- cubic cadmium telluride, P_Te–V_Te, charge +1, Cs symmetry, local vibrational mode: the 3rd highest of 4 found about its light atoms, mainly a stretch of Cd-P: RPBE at r2SCAN's lattice harmonic frequency calculated in the 64-atom host supercell with one k-point 279 cm⁻¹
- ZB gallium(III) arsenide, Te_As–V_Ga, charge 0, spin 1, about C3v symmetry, nucleus: As with 3 Ga at 2.44 to 2.46 Å, with the most spin, mean of 3 alike: DD-PBE0 on HSE06 geometries (remark: the ground state is unsure; probably depends on the cell's size; the isotropic part lacks core polarization) isotropic hyperfine coupling to arsenic-75 142 MHz, ⁷⁵As anisotropic HFCC (A∥ − A_iso)/2 47.5 MHz
- (101)-oriented α-cristobalite SiO2 with 4.9 single surface silanol groups per square nanometer, etch step (*O)3Si(NH2) + H2O(g) → (*O)2Si(NH2)(OH) + *OH (H2O breaking the Si-O back bond), in-plane cell area of 1.63 nm²: transition-state theory on HSE06-D3(BJ)//r2SCAN+rVV10 with a CCSD(T) cluster correction (remark: r2SCAN+rVV10 missed its lab check on barriers) decadic logarithm of the barrier-crossing rate constant in s⁻¹ from the adsorbed state at 25 °C -19.0, decadic logarithm of the barrier-crossing rate constant in s⁻¹ from the adsorbed state at 250 °C -5.6, decadic logarithm of the barrier-crossing rate constant in s⁻¹ from the adsorbed state at 600 °C 1.6
- a-InGaZnO4 (6.9 OH/nm²), O atom (in C2H7O3Sn; bonded to C and Sn, and to In of the surface) of the adsorbed product of the step O-Sn(OMe)3* + H2O → O-Sn(OH)(OMe)2* + MeOH (earlier: Sn(OMe)4 monomer binds at O-H and loses OMe as MeOH), at a coverage of 0.86/nm²: PBEsol ΔSCF on r2SCAN+rVV10 geometries (remark: not checked against measurements; one small patch, and a learned potential made the glass; the surface is metastable, as it has a lower form; the product may have lower forms) core-level O 1s binding-energy shift (relative to O bonded to C and Sn in gaseous Sn(OMe)4) -0.90 eV
- Ca on W's site in free-standing monolayer 2H-WSe2: r2SCAN+rVV10 (remark: not checked against measurements) defect formation energy at q = 0 with bulk fcc Ca and bcc W reservoirs 1.48 eV
- amorphous oxide with a metal composition of In:Ga:Zn = 5:1:6, Ga atom (bonded to 4 O at 1.82 to 1.87 Å), pristine, quenched model 7: r2SCAN with semicore states (remark: such values missed their lab check; a learned potential made the glass) C_Q (e²qQ/h) of ⁷¹Ga -6.8 MHz
- gaseous BMe2(CH2Ph), name: (benzyl)dimethylborane: CCSD(T)//ωB97X-D3(BJ) (remark: not checked against measurements; the ion is at best metastable) EA (adiabatic, to the rearranged anion) -0.42 eV, vertical photodetachment energy of the anion in its rearranged form 0.49 eV
- a proton bound to O at the head-to-tail 90° domain wall on (011) in polar orthorhombic (Pca21) Hf0.5Zr0.5O2, a twin that exchanges b and c, by the operation (a,c,b), cations ordered in planes that alternate along a, charge +1, defect at (0.25, 0.75, 0.75) of the non-polar parent's cell, 3-fold O site, one defect per 75 Å² of wall, wall moving with oxygen staying in its cation tetrahedron: LDA on r2SCAN+rVV10 geometries (remark: not checked against measurements) clean-wall barrier for an equal wall area 0.088 eV
- BN (space group F-43m), Mg on B's site next to a vacancy of N, charge 0, atom: N with 3 B at 1.50 Å and 1 Mg at 1.91 Å, 1.9 Å from the defect: PBEsol ΔSCF on r2SCAN geometries (remark: such values missed their lab check) ΔBE(N 1s) vs. defect-free bulk -1.53 eV
- 4H-SiC (space group P63mc), Mg on Si's site next to Mg on Si's site, 4H polytype, charge -1, spin 3/2, on the hexagonal site of Si and the quasi-cubic site of Si, about C1 symmetry, nucleus: C with 2 Si at 1.80 Å and 2 Mg at 2.07 to 2.09 Å, with the most spin: HSE A_iso(¹³C) 16.0 MHz, ¹³C anisotropic hyperfine parameter b (A∥ = a + 2b) 17.8 MHz, spin density integrated over the atom's Voronoi cell 0.642 electrons, s contribution to the site's PAW-sphere spin magnetisation 0.018 electrons, integrated p spin density inside the atomic PAW sphere 0.341 electrons
- individual molybdenum adatom on a two-monolayer pseudomorphic tungsten film on Ru(0001): transition-state theory on PBEsol (remark: not checked against measurements; the search for paths was incomplete; probably depends on the cell's size; the added element's arrangement is assumed; the prefactor is assumed, and may be tenfold off) Γ_hop per path in the easiest direction at 25 °C 4.8e+09 s⁻¹, Γ_hop per path in the easiest direction at 100 °C 2.5e+10 s⁻¹, Γ_hop per path in the easiest direction at 250 °C 1.8e+11 s⁻¹, Γ_hop per path in the easiest direction at 400 °C 5.9e+11 s⁻¹
- HZO (space group Pc, no. 7), Sc_Hf–Sr_Hf, polar orthorhombic phase, Hf and Zr in alternate (001) planes, charge 0, spin 1/2, about C1 symmetry, nucleus: O with 2 Hf at 2.04 to 2.13 Å and 1 Zr at 2.16 Å, 4.56 Å from the atom with the most spin: r2SCAN on HSE06 geometries (remark: a lower, rearranged state exists; in a test radical the isotropic part was over 25% off the all-electron value) isotropic part of the ¹⁷O hyperfine tensor -4.00 MHz, axial component of the ¹⁷O hyperfine tensor, (A∥ − A_iso)/2 -3.96 MHz
- intermetallic Ni2Al3 (space group P-3m1, no. 164), suspended 1.06 nm diameter [0001]-oriented nanowire, modeled as a periodic Al19Ni13 cell of 32 atoms: RPBE on rescaled r2SCAN geometries (remark: not checked against measurements) energy per atom relative to the bulk crystal at 0 K (excess atoms referenced to Ni metal) 0.529 eV per atom, surface energy per nominal area at 0 K (excess atoms referenced to Ni metal) 1.61 J/m²
- Co grown on Co(0001) by thermal ALD from CoCp(CO)2 and NH3, doses: 10 Pa for 2 s then 100 Pa for 10 s, with 5 s purges: a mean-field microkinetic model on RPBE//rev-vdW-DF2 (worse than guessing on published processes) (remark: this model missed its lab check; the model has no sink for the precursor's carbon, so any that stays limits growth; saturation is unsure, as dense layers rebuild the surface; no growth of Co, with solid C favoured; that may be false, as this functional puts deposition too far uphill) net growth per cycle (GPC) of Co at 100 °C 0.0097 atoms/nm², net growth per cycle (GPC) of Co at 200 °C 0.011 atoms/nm², net growth per cycle (GPC) of Co at 300 °C 0.00 atoms/nm², net growth per cycle (GPC) of Co at 400 °C 0.035 atoms/nm²
- gas-phase oxidative addition of CH4 to Ir(acac) giving IrH(acac)(CH3), acac: acetylacetonate: PW6B95-D3(BJ)//ωB97X-D3(BJ) (remark: the same calculation in ωB97M-V missed its lab check on transition metals' reaction enthalpies) reaction enthalpy ΔH_r (298 K) -130.6 kJ mol⁻¹
- the reaction CH3OH* → CH3O* + H* on Mo(110) precovered with 10.7 O per nm², 1.12 nm² cell: optB88-vdW//rev-vdW-DF2 (remark: the same calculation in rev-vdW-DF2 missed its lab check on clean surfaces' barriers; the layer rearranges into a lower form than its reference; the layer has a lower arrangement that the search missed) reverse activation energy relative to the separately adsorbed products 1.97 eV
- nickel monosilicide (space group Pnma, no. 62), gallium atoms randomly occupying silicon lattice sites, c = 3.1/100 per lattice site, or 6% relative to Si sites only: LDA on PBEsol geometries electronic density of states at the Fermi energy, N(E_F) 0.26 states/(eV atom)
- H/1T-PtS2 monolayer (single adatom): HSE06+D3(BJ)//r2SCAN+rVV10 (remark: not checked against measurements) adatom binding energy relative to the free atom (negative = bound) -1.527 eV
- TaBr3Cl2 + HCl → TaBr2Cl3 + HBr (gas-phase protonolysis): PW6B95-D3(BJ)//ωB97X-D3(BJ) (remark: the same calculation in ωB97M-V missed its lab check on transition metals' reaction enthalpies) reaction enthalpy ΔH_r (298 K) -0.3 kJ mol⁻¹
- amorphous HfAl2O5, reaction Hf-O + NH3 → Hf-NH2 + H-O of one molecule with one Hf-O bond, at one 1.96 Å bond picked for a low product, with the attacked Hf bonded to 6 O, and the leaving O to 2 Hf at an angle of 139° to the bond: r2SCAN+rVV10 (remark: barely checked against measurements; a learned potential made the glass; other bonds change too; probably about 0.2 eV too low, to judge by coupled cluster on molecules; the search is unsure in glasses with a metal; includes the molecule's move from another atom, where it may react more easily; leaves out any barrier to the bond's final parting) activation energy E_a from the lowest-energy pre-reaction state at the bond 1.02 eV
- β-Si3N4(0001) (NH2: 6.0/nm², NH: 6.0/nm²), reaction N-AlEt2* + NH3 + NH3 → N-AlEt(NH2)* + C2H6 + NH3 (co-reactant's ligand exchange; following N-H* + AlEt3 → N-AlEt2* + C2H6; the grafted Al is bonded to one N and two NH2 of the surface), simulation cell of area 1.50 nm²: HSE06-D3(BJ)//r2SCAN+rVV10 theoretical pre-reaction bandgap of the thin slab with surface states included 4.40 eV, highest occupied level of the slab relative to the vacuum level before the reaction -5.27 eV, vacuum-aligned lowest empty level of the slab before the surface reaction -0.87 eV, theoretical electronic gap of the thin slab model with its surface states in the TS structure 4.04 eV, theoretical thin-slab band gap including surface states after the reaction and removal of any gaseous product 4.19 eV, position of the slab's highest filled level on the vacuum scale following the reaction and release of any volatile product -5.07 eV
- product complex of the gas-phase abstraction Co(acac)2 + OH → Co(CH3C(O)CHC(CH2)O)(acac) + H2O, quintet; acac: acetylacetonate: ωB97M-V//ωB97X-D3(BJ) (remark: not checked against measurements) enthalpy relative to the separated reactants at 298 K -122.6 kJ mol⁻¹
- P6_3mc AlN with a substitutional C_Al concentration of 6.7×10²⁰ cm⁻³ (1.39% of Al sites), periodic charge-neutral dopants, lattice of the undoped crystal from r2SCAN, site point group m, no spin-orbit coupling: TASK on r2SCAN geometries (remark: not checked against measurements; another form is close in energy, and other methods may prefer it) supercell magnetic moment per dopant atom 1 Bohr magnetons, atom-resolved magnetic moment M(C) 0.50 Bohr magnetons, spin moment on the atoms adjacent to C -0.02 Bohr magnetons
- 2H-aluminum nitride, Ge_Al–Ge_Al, charge +1, spin 1/2, about Cs symmetry, nucleus: N with 2 Ge at 1.82 to 2.20 Å and 2 Al at 1.87 Å, 2.2 Å from the atom with the most spin: r2SCAN on HSE06 geometries (remark: this charge is never the stable one) e²Qq/h (¹⁴N) 1.56 MHz, spin density integrated over the atom's Voronoi cell 0.224 electrons
- bare Cu2O(111), C atom (in C3H7Cl2Si; bonded to 2 H, C and Si) of reacted Si(nPr)Cl3 (split into C3H7Cl2Si (on Cu and O) and Cl (on Cu)), coverage 0.81 per nm²: r2SCAN ΔSCF on r2SCAN+rVV10 geometries (remark: not checked against measurements; another termination may be more stable; the surface is metastable, as it has a lower form; includes a rearrangement of the slab; other products may be lower) core-level C 1s binding-energy shift (relative to C bonded to 2 H, C and Si in gaseous Si(nPr)Cl3) -0.59 eV, initial-state part of the C 1s shift (relative to C bonded to 2 H, C and Si in gaseous Si(nPr)Cl3) 0.71 eV, final-state (screening) part of the C 1s shift (relative to C bonded to 2 H, C and Si in gaseous Si(nPr)Cl3) -1.30 eV
- Ge4SeS3 (space group P-1), Rh on Ge's site, an ordered alloy, on the 2i site with 2 S + 1 Se neighbours at a mean 2.48 Å: r2SCAN+rVV10 shortest Rh–S bond length, q = -3 2.30 Å, off-centre displacement of the Rh atom at charge -3 1.02 Å
- rutile stannic oxide, Hg_Sn, spin state with total moment 2 μB for defect charge 0 and 1 μB for defect charge -1: HSE06 + one-dimensional multiphonon theory (remark: from an extrapolated curve; depends on where the coupling is taken; such values missed their lab check badly, and real capture can be far faster) direct MPE electron capture cross section at 300 K (initial charge 0) 4.7e-16 cm², direct MPE electron capture cross section at 150 K (initial charge 0) 4.7e-16 cm², direct MPE electron capture cross section at 450 K (initial charge 0) 5.3e-16 cm², electron capture coefficient C_n at 300 K by direct multiphonon capture, initial charge state 0 1.1e-08 cm³/s, apparent activation energy for thermally activated electron capture, from σ_n(T) near 300 K, capture at charge 0 0.01 eV
- hafnium diboride (space group P6/mmm, no. 191), fluorine trapped by the boron vacancy: r2SCAN+rVV10 on rescaled r2SCAN geometries (remark: not checked against measurements) log₁₀(N_vac/N_host) for a trapped F fraction of 0.5 at T = 100 °C -44.5, log₁₀(N_vac/N_host) for a trapped F fraction of 0.5 at T = 400 °C -24.9, log₁₀(N_vac/N_host) for a trapped F fraction of 0.5 at T = 800 °C -15.8
- reaction Ti(N(CH3)2)2Cl2* → Ti(CH3NCH2)(N(CH3)2)Cl2* + H* on Al-terminated γ-TiAl(110) precovered with 7.3 Cl per nm², A = 1.37 nm²: harmonic transition-state theory on r2SCAN+rVV10//rev-vdW-DF2 (remark: the same calculation in rev-vdW-DF2 missed its lab check on clean surfaces' barriers; the layer has a lower arrangement that the search missed; the barrier may be too high, as the path starts above the reactants' lowest state; the surface itself rearranges; counts from the reactant's rearranged layer; the top may be too high, as its layer is in a higher form than the reactant's; the search may have missed a lower arrangement of the layer; may include a further rebuilding of the surface; the layer is metastable; the barrier may be too low, as DFT didn't follow the whole path; any barrier to entering the layer is left out; the slab's lower magnetic state isn't used; may be too fast, as any rise to the separated fragments isn't counted) log10 of the probability of reaction per impinging gas molecule at 300 °C, provided the layer does not block it -7.0
- monoclinic HfO2 (space group P21/c), Ba on Hf's site next to S on O's site, charge 0, on the O site with 3 Hf at 2.04 to 2.14 Å, atom: O with 2 Hf at 1.99 to 2.02 Å and 1 Ba at 2.62 Å, 2.6 Å from the defect: HSE06 ΔSCF on r2SCAN geometries (remark: such values missed their lab check) O 1s core-level shift relative to the same site in the perfect crystal -0.80 eV, O 1s binding energy minus its site-averaged value in the defect-free lattice -1.05 eV
- second transition state in the aqueous cleavage of the Si-B bond of SiH2(OH)-BH3⁻ (a cluster model of boron-doped silicon) by water (helped by NH3), 3 further explicit waters, etchant at 1 mol/L, direct path with no adduct; at this point: Si-O forms, Si-B breaks and 2 H transfers: B3LYP-D4/C-PCM r(Si–B_leaving) 2.587 Å, imaginary frequency (absolute value) 97 cm⁻¹, forming Si–O bond distance 2.561 Å, entering group–reaction centre–leaving group angle 152 deg
- Cu (space group Fm-3m), triangular 10-atom Cu island on the (111) surface, unreconstructed, one layer high on the crystal's own sites, 6×6 cell, bounded by A steps (square microfacets): GGA-PBEsol relaxation energy (unrelaxed minus relaxed) 0.26 eV, average bond distance d_avg within the island 2.461 Å, average vertical distance above the clean terrace plane 1.96 Å